Q: What does r2SCAN give for a neutral Cr-site vacancy in Ti₃CrN₄ in R-3m, no. 166 (32-atom cell, μ_i = μ_i(pure element))?
A: The E_f is 1.45 eV.

Q: What does PET-MAD-S 1.6 (machine-learned potential) give for a neutral Mo-on-Ta antisite (site 2 of 4) in Ta7Mo in P2/m (32-atom cell, Ta-rich)?
A: The E_f is 0.00 eV.

Q: What does r2SCAN+SOC give for a neutral Al-site vacancy (next to 2 Ag, 8 Al and 2 Cu) in TiAgCuAl₉ in P4mm, no. 99 (24-atom cell, μ_i = μ_i(pure element)) (remark: doubtful)?
A: The E_f is 0.40 eV.

Task: estimate the PBEsol result for a neutral N vacancy (3-fold site) in SrGeN2 in P21/c (32-atom cell, from the pure elements).
Answer: E_f 2.19 eV

Task: estimate the PBEsol result for neutral interstitial Mo in K₂MoO₃S in C2/m, no. 12 (28-atom cell, μ_i = μ_i(pure element)).
Answer: E_f 3.76 eV

Task: estimate the PET-MAD-S 1.6 (machine-learned potential) result for a neutral Cd-site vacancy (site 1 of 2) in Cd₂Zn₅Te₇ in R3m, no. 160 (42-atom cell, μ_i = μ_i(pure element)).
Answer: E_f 2.22 eV

Q: What does SevenNet-l3i5 (machine-learned potential) give for a neutral Si-site vacancy (site 3 of 4) in Sn₃Si₄C₃ in P1, no. 1 (30-atom cell, μ_i = μ_i(pure element)) (remark: doubtful: a label or description may not fit the structure that was computed)?
A: The E_f is 0.41 eV.

Q: What does PBEsol give for a neutral Zn-site vacancy (site 2 of 7) in MgZn₇S₇Se in P3m1, no. 156 (48-atom cell, μ_i = μ_i(pure element))?
A: The E_f is 3.90 eV.